Computed values

Calculations on an O vacancy near the interface of amorphous SiO2 on amorphous InGaZnO4 (model 2) (0.5 Å into the amorphous InGaZnO4 from interface 2, total charge +1, reaction: H in the O vacancy → the vacancy + H on a nearby anion) with DFT-r2SCAN (remark: one path at one site in one model; may include a change elsewhere in the stack; only H's modes are counted, with one too many at the saddle; not checked against measurements) yield a zero-point correction to the forward barrier (with hydrogen) of -0.084 eV, a zero-point correction to the forward barrier (with deuterium) of -0.059 eV, a zero-point correction to the reverse barrier (with hydrogen) of -0.163 eV, a zero-point correction to the reverse barrier (with deuterium) of -0.116 eV, a zero-point correction to the reaction energy (with hydrogen) of 0.079 eV and a zero-point correction to the reaction energy (with deuterium) of 0.056 eV.